{"formula": "HfZrSi2O8", "sg": "#82", "case": "neutral missing Zr atom, 60-atom host supercell, chemical potentials taken from the elemental phases", "xc": "PET-OMat-S (machine-learned potential)", "defect formation energy [eV]": 15.88}
{"formula": "ordered Sn0.25Si0.75", "sg": "#115", "case": "neutral Si on the Sn site, 32-atom simulation cell, Si-rich chemical potentials", "xc": "MACE-MPA-0 (machine-learned potential)", "defect formation energy [eV]": 0.21}
{"formula": "InGa2AlO6", "sg": "#8", "case": "neutral missing O atom (next to 2 Ga and 1 In), 30-atom host supercell, chemical potentials taken from the elemental phases", "xc": "PBE", "remark": "doubtful: it includes the strain energy of another functional's geometry", "defect formation energy [eV]": 2.69}
{"formula": "rock-salt HfN", "case": "neutral missing N atom, 32-atom simulation cell, N-rich chemical potentials", "xc": "PBEsol", "remark": "doubtful", "defect formation energy [eV]": 3.38}
{"formula": "rock-salt SrSe", "case": "neutral Se interstitial, 32-atom simulation cell, Se-rich chemical potentials", "xc": "PBE", "defect formation energy [eV]": 1.91}
{"formula": "ThAu2Al2", "sg": "#129", "case": "neutral Au on the Th site, 30-atom host supercell, chemical potentials taken from the elemental phases", "xc": "PET-OMat-S (machine-learned potential)", "defect formation energy [eV]": 3.36}
{"formula": "Ag3CuI4", "sg": "#215", "case": "neutral H interstitial, 32-atom host supercell, chemical potentials taken from the elemental phases", "xc": "PBE", "defect formation energy [eV]": 1.36}
{"formula": "HgZn7S6Se2", "sg": "#8", "case": "neutral missing Zn atom (site 5 of 7), 32-atom host supercell, chemical potentials taken from the elemental phases", "xc": "PBEsol", "remark": "doubtful: it includes the strain energy of another functional's geometry", "defect formation energy [eV]": 3.53}
{"formula": "Cr2F5", "sg": "#15", "case": "neutral missing Cr atom (4-fold site), 28-atom simulation cell, Cr-rich chemical potentials", "xc": "r²SCAN+rVV10", "remark": "doubtful: it includes the strain energy of another functional's geometry", "defect formation energy [eV]": 2.62}
{"formula": "W2Mo2S3Se5", "sg": "#156", "case": "neutral missing S atom (site 3 of 3), 36-atom host supercell, chemical potentials taken from the elemental phases", "xc": "PBE", "remark": "doubtful: it includes the strain energy of another functional's geometry", "defect formation energy [eV]": 2.89}
{"formula": "Al4PAs3", "sg": "Amm2", "case": "neutral P-on-As antisite (site 2 of 2), 64-atom cell, from the pure elements", "xc": "PET-OMat-S (machine-learned potential)", "defect formation energy [eV]": -0.30}
{"formula": "Fe3Al", "sg": "Fm-3m", "case": "neutral Fe-on-Al antisite, 32-atom cell, Fe-rich", "xc": "PBEsol", "defect formation energy [eV]": 0.06}